Computed values

1. amorphous GeS2, reaction Ge-S + H2S → Ge-SH + H-S of one molecule with one Ge-S bond, at one 2.22 Å bond picked as typical, with the attacked Ge bonded to 4 S, and the leaving S to 2 Ge at an angle of 106° to the bond: r2SCAN on r2SCAN+rVV10 geometries (remark: barely checked against measurements; a learned potential made the glass; probably about 0.2 eV too low, to judge by coupled cluster on molecules) energy of the transition state with respect to the separated reactants (free molecule and glass) 1.32 eV, activation energy Ea from the lowest-energy pre-reaction state at the bond 1.43 eV
2. silicon (100)-(2×1) with a single chlorine on each dimer atom, etch step (*Si)2(*SiCl)SiCl + Cl(g) → (*Si)2SiCl2 + *SiCl• (Cl• breaking the Si-Si dimer bond; biaxially strained by -2%), surface area of 1.14 nm² per cell: r2SCAN+rVV10 (remark: this method missed its lab check on barriers; a barrierless path may exist; semilocal DFT tends to lower or remove radicals' barriers; the saddle may be that of another motion; without the halogen atom's spin-orbit coupling) transition state energy with respect to the separated reactants -0.25 eV
3. OH-terminated α-cristobalite SiO2(101), 4.9 single SiOH/nm², reaction O-H* + Co(acac)2 → O-Co(acac)* + Hacac (first ligand exchange), A = 1.63 nm² per surface cell: rev-vdW-DF2//r2SCAN+rVV10 (remark: r2SCAN+rVV10 missed its lab check on barriers; a structure isn't fully relaxed) ETS relative to separated reactants -0.60 eV
4. hydrogenated amorphous silicon carbonitride (SiCN:H) with 21% H (modelled as Si46N32C26H28), reaction Si-N + H2 → Si-H + H-N of one molecule with one Si-N bond, at one 1.74 Å bond picked as typical, with the attacked Si bonded to 2 N and 2 C, and the leaving N to 3 Si at angles of 90° and 129° to the bond: r2SCAN+rVV10 (remark: barely checked against measurements; the glass is a bond-switching model; other bonds change too; this glass's gap and easiest reactions may be those of defects; probably about 0.2 eV too low, to judge by coupled cluster on molecules; the highest of 2 saddles; the attacked bond doesn't fully break) energy of the transition state with respect to the separated reactants (free molecule and glass) 2.42 eV, activation energy Ea from the lowest-energy pre-reaction state at the bond 0.87 eV